intermediate in the aqueous cleavage of the Si-C bond of Si(OH)F2-CH2SiH3 (a cluster model of SiC or SiCO) by OH⁻ with N(CH3)4⁺, 3 further explicit waters, etchant at 1 mol/L, its parts already together, associative path; at this point: adduct; ωB97M-V/SMD//B3LYP-D4; Si-C Wiberg bond order (bond to the leaving group) 0.74; intrinsic atomic orbital charge on the central Si 1.85 e; intrinsic atomic orbital charge on the leaving C -1.12 e